YHf3N3 (R3m); r2SCAN; volume per atom: 14 Å³ per atom